Simulation summary

* hydroxylated α-cristobalite SiO2(101) (single silanols, 4.9 OH/nm²), band of the symmetric Si-C stretch of CH3 bonded to Si (one mode per cell) at the reacting site after the step Hf-O-H* + SiMe3(NMe2) → Hf-O-SiMe3* + HNMe2 (earlier: HfCl4 binds at O-H and loses Cl as HCl, then H2O replaces the grafted group's Cl with OH, releasing HCl (three times)), 1.6 nm² supercell: r2SCAN+rVV10 (remark: such values missed their lab check in r2SCAN+rVV10; the product may have lower forms) harmonic wavenumber 635 cm^-1, harmonic wavenumber after deuteration (H → D) 553 cm^-1